- Nb2N in P-31m, Al migration by the vacancy mechanism, on Nb's site, paired with a vacancy of Nb: r2SCAN (remark: this method missed its lab check) activation energy for diffusion with a frozen-in vacancy concentration 2.96 eV
- TiB2 in P6/mmm, cobalt diffusion via vacancies, occupying the Ti lattice site, associated with a missing Ti atom: RPBE on r2SCAN geometries (remark: the same calculation in r2SCAN missed its lab check; may not be converged with the cell's size) activation energy for diffusion with a frozen-in vacancy concentration 4.65 eV
- Al3Sc in Pm-3m, iridium diffusion via vacancies, occupying the Al lattice site, associated with a missing Al atom: PBEsol on r2SCAN geometries (remark: the same calculation in r2SCAN missed its lab check) activation energy for diffusion with a frozen-in vacancy concentration 2.00 eV
- NiAl in Pm-3m, gallium diffusion via vacancies, occupying the Al lattice site, associated with a missing Al atom: r2SCAN (remark: this method missed its lab check; an upper bound) activation energy for diffusion with a frozen-in vacancy concentration 1.98 eV
- TaSi2 in P6_222, silver diffusion via vacancies, occupying the Ta lattice site, associated with a missing Ta atom: optB86b-vdW on r2SCAN geometries (remark: the same calculation in r2SCAN missed its lab check; an upper bound; a lower path may be missing) activation energy for diffusion with a frozen-in vacancy concentration 5.17 eV
- CuAl2 in I4/mcm, nickel diffusion via vacancies, occupying the Al lattice site, associated with a missing Al atom: optB86b-vdW on r2SCAN geometries (remark: the same calculation in r2SCAN missed its lab check) activation energy for diffusion with a frozen-in vacancy concentration 0.62 eV
- RuAl in Pm-3m, magnesium diffusion via vacancies, occupying the Ru lattice site, associated with a missing Ru atom: optB86b-vdW on r2SCAN geometries (remark: the same calculation in r2SCAN missed its lab check; an upper bound) activation energy for diffusion with a frozen-in vacancy concentration 2.03 eV
- Ta2AlC in P6_3/mmc, copper diffusion via vacancies, occupying the Al lattice site, associated with a missing Al atom: r2SCAN (remark: this method missed its lab check) activation energy for diffusion with a frozen-in vacancy concentration 0.82 eV
- TiN in Fm-3m, aluminum diffusion via vacancies, occupying the N lattice site, associated with a missing N atom: PBEsol on r2SCAN geometries (remark: the same calculation in r2SCAN missed its lab check) activation energy for diffusion with a frozen-in vacancy concentration 2.00 eV
- TiC in Fm-3m, zinc diffusion via vacancies, occupying the C lattice site, associated with a missing C atom: PBEsol on r2SCAN geometries (remark: the same calculation in r2SCAN missed its lab check) activation energy for diffusion with a frozen-in vacancy concentration 2.71 eV
- V2N in P-31m, aluminum diffusion via vacancies, occupying the V lattice site, associated with a missing V atom: r2SCAN (remark: this method missed its lab check) activation energy for diffusion with a frozen-in vacancy concentration 2.48 eV
- WC in P-6m2, cobalt diffusion via vacancies, occupying the W lattice site, associated with a missing W atom: PBEsol on r2SCAN geometries (remark: the same calculation in r2SCAN missed its lab check) activation energy for diffusion with a frozen-in vacancy concentration 3.26 eV
- Ti2CN in I41/amd, Mo migration by the vacancy mechanism, an ordered alloy, on Ti's site, paired with a vacancy of Ti: r2SCAN (remark: this method missed its lab check) activation energy for diffusion with a frozen-in vacancy concentration 4.29 eV
- RuTi in Pm-3m, Co migration by the vacancy mechanism, on Ru's site, paired with a vacancy of Ru: r2SCAN (remark: this method missed its lab check; an upper bound) activation energy for diffusion with a frozen-in vacancy concentration 4.17 eV
- Ti2N in P4_2/mnm, copper diffusion via vacancies, occupying the Ti lattice site, associated with a missing Ti atom: PBEsol on r2SCAN geometries (remark: the same calculation in r2SCAN missed its lab check) activation energy for diffusion with a frozen-in vacancy concentration 1.90 eV
- TaC in Fm-3m, silicon diffusion via vacancies, occupying the C lattice site, associated with a missing C atom: PBEsol on r2SCAN geometries (remark: the same calculation in r2SCAN missed its lab check) activation energy for diffusion with a frozen-in vacancy concentration 3.07 eV